Calculated properties

[r²SCAN+rVV10 with HSE06 band edges] cubic GaAs (110) grown on cubic ErNiSb (110) (remark: 4f levels left out): valence band lineup (GaAs measured from ErNiSb) = -0.28 eV, conduction band lineup (GaAs measured from ErNiSb) = 0.63 eV
[r²SCAN+rVV10 with HSE06 band edges] P4/nmm LaSF(001) on I-42d MgGeAs2(100): valence band lineup (LaSF measured from MgGeAs2) = -2.15 eV, conduction band lineup (LaSF measured from MgGeAs2) = -1.31 eV
[r²SCAN+rVV10 with HSE06 band edges] trigonal ThCu2P2 (0001) grown on hexagonal Si3N4 (0001): valence band lineup (ThCu2P2 measured from Si3N4) = 0.86 eV, conduction band lineup (ThCu2P2 measured from Si3N4) = -4.58 eV
[r²SCAN+rVV10 with HSE06 band edges] orthorhombic GeS (100) grown on trigonal HfSe2 (0001): valence band lineup (GeS measured from HfSe2) = 0.61 eV, conduction band lineup (GeS measured from HfSe2) = 1.30 eV
[r²SCAN+rVV10 with dielectric-dependent hybrid r²SCAN band edges] cubic AlAs (110) grown on cubic CuBr (110) (remark: not checked against measurements): valence band lineup (AlAs measured from CuBr) = 0.58 eV, conduction band lineup (AlAs measured from CuBr) = 0.14 eV
[r²SCAN+rVV10 with HSE06 band edges] P42/mnm MgF2(101) on I4122 CdAs2(110): valence band lineup (MgF2 measured from CdAs2) = -6.46 eV, conduction band lineup (MgF2 measured from CdAs2) = 2.26 eV
[r²SCAN+rVV10 with HSE06 band edges] cubic HfO2 (110) grown on cubic RbI (100): valence band lineup (HfO2 measured from RbI) = -1.03 eV, conduction band lineup (HfO2 measured from RbI) = -0.20 eV
[r²SCAN+rVV10 with HSE06 band edges] P-4m2 AlInP2(100) [zincblende (110)] on P6/mmm Li3N(10-10): valence band lineup (AlInP2 measured from Li3N) = -0.78 eV, conduction band lineup (AlInP2 measured from Li3N) = -0.60 eV
[r²SCAN+rVV10 with HSE06 band edges] Fm-3m LaP(100) on P3121 Te(10-10): valence band lineup (LaP measured from Te) = -0.02 eV, conduction band lineup (LaP measured from Te) = -0.35 eV
[r²SCAN+rVV10 with HSE06 band edges] monoclinic La2Si2O7 (001) grown on zircon-type CaCrO4 (110): valence band lineup (La2Si2O7 measured from CaCrO4) = 0.44 eV, conduction band lineup (La2Si2O7 measured from CaCrO4) = 3.83 eV
[r²SCAN+rVV10 with HSE06 band edges] Pa-3 SrN2O6(111) on R-3 La4Ti3O12(01-12): valence band lineup (SrN2O6 measured from La4Ti3O12) = -2.83 eV, conduction band lineup (SrN2O6 measured from La4Ti3O12) = -1.55 eV
[r²SCAN+rVV10 with HSE06 band edges] orthorhombic Zn2SnO4 (010) [spinel (110)] grown on tetragonal Cu2CdGeSe4 (001): valence band lineup (Zn2SnO4 measured from Cu2CdGeSe4) = -1.38 eV, conduction band lineup (Zn2SnO4 measured from Cu2CdGeSe4) = 0.61 eV